{"compound": "the gas-phase ion-pair formation e⁻ + NsBu2 → CH3CH2CH(CH3)N⁺ (rearranged) + CH3CHCH2CH3⁻ + e⁻", "system": "parent molecule: di-sec-butylaminyl radical", "method": "r²SCAN-D4//ωB97X-D3(BJ)", "remark": "not checked against measurements", "thermochemical threshold energy at 0 K [eV]": 9.32}
{"compound": "ionizing collision of an electron with a free SbO2(OH) molecule producing SbO(OH) + O⁺ + 2e", "method": "B2GP-PLYP-D3(BJ)//ωB97X-D3(BJ)", "remark": "not checked against measurements", "thermochemical threshold energy at 0 K [eV]": 15.82}
{"compound": "gas-phase dissociative ionization e⁻ + AsH2Ph → AsHPh⁺ + H + 2 e⁻", "method": "CCSD(T)//ωB97X-D3(BJ)", "remark": "not checked against measurements", "thermochemical threshold energy at 0 K [eV]": 10.58}
{"compound": "gas-phase ion-pair formation e⁻ + Ta(NtBu)(NEtMe)3 → Ta(NEtMe)3⁺ + NtBu⁻ + e⁻", "method": "ωB97M-V//ωB97X-D3(BJ)", "remark": "not checked against measurements", "thermochemical threshold energy at 0 K [eV]": 10.75}
{"compound": "the gas-phase dissociative electron attachment e⁻ + B(SiH3)Cl2 → B(SiH3)Cl + Cl⁻", "method": "r²SCAN-D4//ωB97X-D3(BJ)", "remark": "not checked against measurements", "thermochemical threshold energy at 0 K [eV]": 1.38}
{"compound": "the gas-phase dissociative ionization e⁻ + RhMe(CO) → RhMe⁺ + CO + 2 e⁻", "method": "ωB97M-V//ωB97X-D3(BJ)", "remark": "not checked against measurements; unsure, as CCSD(T) disagrees", "thermochemical threshold energy at 0 K [eV]": 9.51}
{"compound": "formation of the CO⁺/W(C2H4)(CO)4⁻ ion pair in electron collisions with free W(C2H4)(CO)5 molecules", "method": "PBE0-D3(BJ)//ωB97X-D3(BJ)", "remark": "not checked against measurements", "thermochemical threshold energy at 0 K [eV]": 13.90}
{"compound": "the gas-phase dissociative ionization e⁻ + CdO → Cd⁺ + O + 2 e⁻", "method": "CCSD(T)//ωB97X-D3(BJ)", "remark": "not checked against measurements; the neutral has a lower form", "thermochemical threshold energy at 0 K [eV]": 9.58}